Simulation summary

| Crystal | Space group | System | Method | Remark | Result |
|---|---|---|---|---|---|
| near-interface O vacancy in Al2SiO5/GaN(0001) | - | 2.5 Angstrom into the amorphous Al2SiO5 layer from interface 2, the N-face (000-1) GaN/Al2SiO5 interface, site bonded to 1 Al, 1 Si | r²SCAN | one site in one model; a nearby site is lower; a lower state of another sort isn't counted; not converged with the cell's size; a lower structure may be missing; the same calculation in HSE06 missed its lab check | transition level above valence band of GaN (+2/0) 1.63 eV |
| F-Si(110) surface with each top Si atom singly terminated | - | etch step (*Si)(*SiF)2SiF + Cl2(g) → (*Si)(*SiF)SiClF + *SiClF (Cl2 breaking the Si-Si chain bond), periodic slab with a lateral area of 1.25 nm² | r2SCAN+rVV10 | its k-points omit Γ, so the gap may be too wide | highest occupied level of the slab (before the step, relative to vacuum) -7.01 eV; lowest unoccupied level of the slab (before the step, relative to vacuum) -5.02 eV; highest occupied level of the slab (after the step, with any gaseous product gone, relative to vacuum) -6.95 eV; lowest unoccupied level of the slab (after the step, with any gaseous product gone, relative to vacuum) -4.96 eV |
| zinc blende AlAs | - | vacancy-beryllium pair (V(As)–Be(Al)), minimum-energy configuration at every charge state | HSE06 | not checked against measurements | change in formation energy at a hydrostatic volume change of -1.5% (charge +2, Fermi level at the valence band top) 48 meV; change in formation energy at a hydrostatic volume change of +1.5% (charge +2, Fermi level at the valence band top) -53 meV; change in formation energy at -2% biaxial strain in the (001) plane in the most favourable orientation (charge +2, Fermi level at the valence band top) 172 meV; change in formation energy at +2% biaxial strain in the (001) plane in the most favourable orientation (charge +2, Fermi level at the valence band top) 142 meV; change in formation energy at -1% strain under uniaxial stress along [110] in the most favourable orientation (charge +2, Fermi level at the valence band top) 131 meV; change in formation energy at +1% strain under uniaxial stress along [110] in the most favourable orientation (charge +2, Fermi level at the valence band top) 36 meV |
| amorphous In-Ga-O with In:Ga = 1:5 | - | O atom (bonded to 3 Ga; 2.78 Å from the defect) at an O vacancy holding one H (charge -1; as H on metal; the missing O was bonded to 3 Ga; nearest metals Ga at 1.8 Å, Ga at 1.8 Å, Ga at 2.0 Å, Ga at 3.3 Å and Ga at 3.6 Å) | LAK on r2SCAN geometries | such values missed their lab check; a learned potential made the glass; metals trap two of the electrons, and in HSE06 such forms are almost never as stable as charge +1 | quadrupole coupling C_Q of ¹⁷O 4.40 MHz |
| shorted metal-ferroelectric-metal structure of Pca2_1 Hf0.5Zr0.5O2(111) with Ru(0001) as top and bottom electrodes | - | 6 cation planes thick, ordered alloy, hcp Ru strained to fit the film, abrupt single-domain model, polarization counted from cubic fluorite, with Hf in place of all the outermost cations at its top interface, at the bottom electrode | LDA on r2SCAN+rVV10 geometries | the same calculation in r2SCAN+rVV10 missed its lab check; includes any change in the interface's bonding | change in the electron barrier on polarization switching (pointing away from the electrode minus toward it) -0.20 eV |
| pre-reaction complex of the gas-phase protolysis PtF6 + HBr → PtBrF5 + HF | - | spin multiplicity 3 | PBE0-D3(BJ)//ωB97X-D3(BJ) | not checked against measurements; strong spin-orbit coupling is left out | enthalpy at 298 K relative to the separated reactants -34.2 kJ/mol |
| interstitial O near the Al2O3/Si(001) interface | - | 0.6 Å into the Si from interface 2, the lower (001) face of Si against Al2O3, bonded to 2 Si at charge 0, bonded to 2 Al at charge -2 | HSE06 | one site in one model | net spin moment (charge state 0) 0.00 μB; length of the O atom's shortest bond, to Si (charge state 0) 1.626 Å; intrinsic atomic orbital (IAO) charge of the O atom (charge state 0) -0.89 e |
| Al(C2H5)2(EtCp) adsorbed on Al-terminated Ni2Al3(10-11) | - | - | rev-vdW-DF2 | this method missed its lab check; an adsorbate's ring lies on the surface, and has nearly left its metal | adsorption energy (negative if bound) -2.12 eV; formation energy (against Al(s), CH4(g) and H2(g)) 7.60 eV |
| hydrogenated silicon-rich silicon nitride (SRN, a-SiN:H, H atomic fraction 13%) represented by Si52N56H16 | - | reaction Si-Si + HCl → Si-Cl + H-Si of one molecule with one Si-Si bond, at one 2.43 Å bond picked for a low transition state, with the attacked Si bonded to 3 N and 1 Si, and the leaving Si to 1 H, 2 N and 1 Si at angles of 106°, 110° and 117° to the bond, with the molecule beside it, before it reacts | r2SCAN+rVV10 | the glass is a bond-switching model | Bader charge of the attacked Si 2.20 e; Bader charge of the leaving Si 2.28 e; Bader charge of the molecule's Cl -0.43 e; Bader charge of the transferred H 0.36 e |
| Sb_Ta substitutional defect in amorphous Ta4N | - | site-averaged | PBEsol on r2SCAN geometries | not checked against measurements; a learned potential made the glass | substitution energy (against bulk Sb and bulk Ta) 1.30 eV |
| zinc-blende GaP | F-43m | P on Ga's site, net spin 0 μB at charge +2 and 1 μB at charge +1 | HISS | such values missed their lab check | emission width at 0 K (electron capture at charge +2) 0.14 eV; emission width at 0 K (hole capture at charge +1) 0.28 eV |
| amorphous In-Ga-O with In:Ga = 3:1 | - | Ga atom (with a share of the trapped electrons; neighbours O at 1.89, 1.91, 2.05 and 2.10 Å; nearest metal In at 3.05 Å; 1.62 Å from the defect) at an O vacancy (charge 0; the missing O was bonded to 3 In and 1 Ga; nearest metals Ga at 1.6 Å, In at 2.0 Å, In at 2.3 Å, In at 2.7 Å and Ga at 3.4 Å) | r²SCAN | not checked against measurements; a learned potential made the glass; it may ionize in a larger cell; with the core hole its sign may differ | initial-state Ga 1s binding-energy shift (relative to its element's mean in the defect-free film) 0.15 eV; initial-state Ga 1s binding-energy shift (relative to the same atom without the defect) 0.46 eV |